Calculated properties

α-In2Se3-type monolayer of AlInSe2Te with Se-Al-Te-In-Se stacking from the bottom, the polar form is the one with its fourfold metal below, uniform polarization reversal at fixed lattice, starting with the fourfold metal below and sixfold above, s is the path length over all atoms by r2SCAN+rVV10 (remark: not checked against measurements) -> signed height of the middle anion over the average metal z at s = 0.38 Å 0.28 angstrom, signed height of the middle anion over the average metal z at s = 0.77 Å 0.25 angstrom, signed height of the middle anion over the average metal z at s = 1.17 Å 0.19 angstrom, signed height of the middle anion over the average metal z at s = 1.55 Å 0.12 angstrom, signed height of the middle anion over the average metal z at s = 1.94 Å 0.04 angstrom, signed height of the middle anion over the average metal z at s = 2.33 Å -0.05 angstrom